Calculated properties

We ran TASK on Sr2ZrO2Te2 (space group I4/mmm) and found that its onset of strong absorption (10 per μm) is 2.511 eV, its reflectance at 589 nm is 21.90 %, its refractive index at 589 nm is 2.730, its extinction coefficient at 589 nm is 0.263, its refractive index at 193 nm is 2.420 and its extinction coefficient at 193 nm is 0.975.